## an SnS-type monolayer of Ge2SSe (Ge and S above, Ge and Se below), uniform polarization reversal at fixed lattice, s is the path length over all atoms
r2SCAN+rVV10 results
remark: not checked against measurements; the gap closes away from the polar form, so it's sensitive to the k-mesh
energy at a distance of 1.67 Å along the path minus the initial energy: 340.7 meV per 4-atom cell
energy at a distance of 1.95 Å along the path minus the initial energy: 53.1 meV per 4-atom cell
energy at a distance of 2.15 Å along the path minus the initial energy: 0.2 meV per 4-atom cell